Simulation summary

At the r2SCAN meta-GGA level, interstitial Au in alpha-quartz SiO2 (P3221) (net spin 1 μB at charge +2 and 0 μB at charge +1) (remark: one charge would lose its carrier to a band; such barriers missed their lab check, and real ones can be far lower) shows a classical barrier for hole capture at charge state +1 (configuration-coordinate diagram) of 0.26 eV.

According to DD-r2SCAN, the N_i defect in β-Ga2O3 (C2/m, no. 12) (total spin moment of 1 μB in the +4 charge state and 0 μB in the +3 charge state) (remark: the same atoms are lower as another defect; such barriers missed their lab check, and real ones can be far lower) has a height of the crossing point above the initial-state minimum in the configuration coordinate diagram, electron capture at q = +4 of 0.80 eV and a Marcus electron-capture barrier, q = +4 of 0.70 eV.

At the DD-r2SCAN level, the Mo_Si defect in diamond cubic Si (total spin moment of 2 μB in the 0 charge state and 1 μB in the -1 charge state) (remark: such barriers missed their lab check, and real ones can be far lower) shows a height of the crossing point above the initial-state minimum in the configuration coordinate diagram, electron capture at q = 0 of 0.00 eV and a Marcus electron-capture barrier, q = 0 of 0.00 eV.

At the DD-r2SCAN level, the Rh_Hf defect in monoclinic HfO2 (M_tot = 1 μ_B at q = -2, M_tot = 0 μ_B at q = -3, metastable state at q = -2) (remark: such barriers missed their lab check, and real ones can be far lower) shows a height of the crossing point above the initial-state minimum in the configuration coordinate diagram, electron capture at q = -2 of 0.22 eV and a Marcus electron-capture barrier, q = -2 of 0.18 eV.

According to HISS, a nearest-neighbor H_i–V_N pair in wurtzite GaN (P63mc, no. 186) (total spin moment of 1 μB in the +1 charge state and 0 μB in the 0 charge state) (remark: one charge is never the lowest (negative U); such barriers missed their lab check, and real ones can be far lower) has a height of the crossing point above the initial-state minimum in the configuration coordinate diagram, electron capture at q = +1 of 0.03 eV, a Marcus electron-capture barrier, q = +1 of 0.02 eV, a classical barrier for hole capture at charge state 0 (configuration-coordinate diagram) of 0.61 eV and a nonradiative hole capture barrier in the Marcus approximation, charge state 0 before capture of 0.38 eV.

At the DD-r2SCAN level, B on Si's site in β-Si3N4 (P63/m) (net spin 1 μB at charge 0 and 0 μB at charge -1) (remark: from an extrapolated curve; such barriers missed their lab check, and real ones can be far lower) shows a classical barrier for hole capture at charge state -1 (configuration-coordinate diagram) of 0.11 eV.

According to HSE06 hybrid DFT, the Y_La defect in hexagonal La2O3 (P-3m1, no. 164) (total spin moment of 1 μB in the +1 charge state and 0 μB in the 0 charge state) (remark: such barriers missed their lab check, and real ones can be far lower) has a height of the crossing point above the initial-state minimum in the configuration coordinate diagram, electron capture at q = +1 of 1.27 eV.

According to HISS, Mo on Si's site in 4H-SiC (P63mc) (on the quasi-cubic site of Si, net spin 2 μB at charge 0 and 3 μB at charge -1) (remark: the spin is unsure; such barriers missed their lab check, and real ones can be far lower) has a height of the crossing point above the initial-state minimum in the configuration coordinate diagram, electron capture at q = 0 of 0.00 eV and a Marcus electron-capture barrier, q = 0 of 0.00 eV.

At the HISS level, interstitial Ru in alpha-Al2O3 (R-3c) (net spin 1 μB at charge +3 and 0 μB at charge +2, in a metastable form at charge +3) (remark: from an extrapolated curve; such barriers missed their lab check, and real ones can be far lower) shows a classical barrier for hole capture at charge state +2 (configuration-coordinate diagram) of 0.30 eV.

At the HSE06 hybrid DFT level, the Mn_Ga defect in InGaZnO4 (P2/m, no. 10) (no cation disorder, net spin moment per supercell 3 μB in charge state +1 and 4 μB in charge state 0) (remark: such barriers missed their lab check, and real ones can be far lower) shows a height of the crossing point above the initial-state minimum in the configuration coordinate diagram, electron capture at q = +1 of 0.06 eV, a Marcus electron-capture barrier, q = +1 of 0.11 eV, a classical barrier for hole capture at charge state 0 (configuration-coordinate diagram) of 0.00 eV and a nonradiative hole capture barrier in the Marcus approximation, charge state 0 before capture of 0.01 eV.

According to HISS, the Re_Si defect in zinc blende SiGe (ordered compound, not a random alloy, M_tot(q = 0) = 1 μB, M_tot(q = -1) = 0 μB) (remark: from an extrapolated curve; such barriers missed their lab check, and real ones can be far lower) has a classical barrier for hole capture at charge state -1 (configuration-coordinate diagram) of 2.37 eV.

At the r2SCAN meta-GGA level, the O_P defect in zinc blende InP (F-43m, no. 216) (total spin moment of 0 μB in the +1 charge state and 1 μB in the 0 charge state) (remark: such barriers missed their lab check, and real ones can be far lower) shows a height of the crossing point above the initial-state minimum in the configuration coordinate diagram, electron capture at q = +1 of 0.01 eV, a Marcus electron-capture barrier, q = +1 of 0.01 eV, a classical barrier for hole capture at charge state 0 (configuration-coordinate diagram) of 1.49 eV and a nonradiative hole capture barrier in the Marcus approximation, charge state 0 before capture of 1.32 eV.